Computed values

We ran PBEsol (partly with r2SCAN force constants) + T-matrix and Boltzmann transport on the point defect Mo(Si) in 4H-carborundum [P63mc, No. 186] (4H, Si(k) site, q = +2, defect concentration 1×10²⁰ cm⁻³, free-carrier scattering neglected) (remark: the same calculation in r2SCAN missed its lab check on dopants that give free carriers; the defect's scattering is probably a little low; from a small supercell, whose images affect the defect strongly) and found that its mean phonon-defect scattering rate from the force-constant change alone (2 THz) is 0.30 ns⁻¹, its mean phonon-defect scattering rate from the force-constant change alone (3 THz) is 1.5 ns⁻¹, its mean phonon-defect scattering rate from the force-constant change alone (4 THz) is 5.0 ns⁻¹, its mean phonon-defect scattering rate from the force-constant change alone (6 THz) is 33 ns⁻¹, its mean phonon-defect scattering rate from the force-constant change alone (8 THz) is 74 ns⁻¹ and its mean phonon-defect scattering rate from the force-constant change alone (12 THz) is 56 ns⁻¹.